Compound  Space group  Functional  Remark  Mean electron effective mass [m_e]
Rb4AuCl3  Cmmm  r2SCAN  doubtful  0.87
Ba4PCl5  Immm  LDA  -  0.50
TlK2InCl4  P2/m  r²SCAN+rVV10  -  0.48
CaLuLiS3  C2/m  r²SCAN+rVV10  -  0.39